Simulation summary

With DFT-r2SCAN, we obtain for orthorhombic Br2 Ca3 Fe2 O5 [Fmm2] a net magnetic moment of 0.00 μB per atom. With DFT-r2SCAN, we obtain for orthorhombic H2 In1 Rb1 [Cmcm] a net magnetic moment of 0.00 μB per atom. With DFT-PBE, we obtain for tetragonal Be1 P2 Si1 [P-4m2] a net magnetic moment of 0.00 μB per atom. With r2SCAN+U+rVV10, we obtain for RbTiCl3 [C2/m] a net magnetic moment of 0.00 μB per atom. With r2SCAN+rVV10, we obtain for monoclinic Li2 Mg1 Se4 Sn1 [Pc] a net magnetic moment of 0.00 μB per atom. With DFT-r2SCAN, we obtain for triclinic Ba1 O6 Pb1 Se1 Si1 [P1] a net magnetic moment of 0.00 μB per atom. With r2SCAN+rVV10, we obtain for chalcopyrite zinc germanium nitride a net magnetic moment of 0.00 μB per atom. Calculations on cubic Al1 Ir1 Mg1 Ti1 [F-43m] with DFT-r2SCAN yield a net magnetic moment of 0.00 μB per atom. Calculations on orthorhombic B1 Gd1 Ir1 Ni3 [Cmmm] with DFT-r2SCAN yield a net magnetic moment of 1.15 μB per atom. Calculations on tetragonal Ag1 K2 S4 V1 [I-42m] with r2SCAN+rVV10 yield a net magnetic moment of 0.00 μB per atom. With DFT-PBEsol, we obtain for orthorhombic silver iodate [Pna2_1] a net magnetic moment of 0.00 μB per atom. With DFT-r2SCAN, we obtain for orthorhombic Cu1 O2 Pd1 [Pmna] a net magnetic moment of 0.00 μB per atom. Calculations on zero-dimensional perovskite Cs4SnBr6 with r2SCAN+rVV10 yield a net magnetic moment of 0.00 μB per atom. With r2SCANh, we obtain for rhombohedral C2 Ca1 K2 O6 [R-3m] a net magnetic moment of 0.00 μB per atom. Calculations on Ag3Cl2 [F-43m] with DFT-HSE06 yield a net magnetic moment of 0.00 μB per atom. With DFT-r2SCAN, we obtain for orthorhombic Ge2 La3 Sn3 [Cmcm] a net magnetic moment of 0.00 μB per atom.